First-principles data

With HSEsol, we obtain for the Cl₅Cs₂Tl₃(010) surface in C2/m (d_slab = 4.6 Å) an E_vac − E_VBM of 5.88 eV.

With r2SCAN, we obtain for Pd6Sb2P in P-62m a DOS within ~0.2 eV of EF of 0.542 states/eV per atom.

Calculations on the neutral V_In defect (site 8 of 8) in ordered InP₀.₇₅As₀.₂₅ in Pm (pure-element reservoirs, 32-atom supercell) with PBEsol+D3(BJ) (remark: doubtful: it includes the strain energy of another functional's geometry) yield a ΔEf of 3.94 eV.

With r2SCAN, we obtain for the InLi₂SbSe₄(100) surface in I4̄m2 (d_slab = 11.1 Å) a calculated band gap of 0.20 eV.

With rev-vdW-DF2, we obtain for a slab cut parallel to the (100) plane of Ag₄In₅ (approximately 10 Å thick, with Sn on the outermost In sites) a DOS within ~0.2 eV of EF of 0.363 states/eV per atom.

With HSE06, we obtain for CoNi₅ in P4/mmm (remark: doubtful: the run may have ended in a false, metastable or unconverged electronic or spin state) a DOS within ~0.2 eV of EF of 0.447 states/eV per atom, a DOS spin polarization near EF of -55.31 % and a largest atomic spin magnetic moment of 2.150 μ_B.

With HSE06, we obtain for NbPt₂Se₃Te₃ in Cm a calculated band gap of 0.00 eV.

Calculations on the Si_Ga defect (site 2 of 3) in Ga₄IrPd₃Y₂ in P4̄m2 (1 out of 12) with r2SCAN+SOC (remark: doubtful: it includes the strain energy of another functional's geometry) yield a substitution energy of -0.05 eV.

Calculations on the ordered PbSe₀.₅Te₀.₅(010) surface in C2/m (d_slab = 11.1 Å) with r2SCAN yield an E_vac − E_VBM of 4.66 eV.

With r2SCAN+D3(BJ), we obtain for the Cd_Ta defect in orthorhombic lanthanum tantalate (1 out of 4) a substitution energy of 12.16 eV.

Calculations on the Ca₆GaZn(100) surface in I4/mmm (d_slab = 13.1 Å) with r2SCAN yield an average nearest-neighbor distance ⟨dNN⟩ of 3.283 Å, an extent of the slab's atomic coordinates along the surface normal of 10.72 Å and a shortest nearest-neighbor distance of 3.080 Å.

Calculations on the RhSn₄(101) surface in P4/nbm (d_slab = 8.5 Å) with r2SCAN+SOC (remark: doubtful: it includes the strain energy of another functional's geometry) yield a surface energy of 0.62 J/m^2.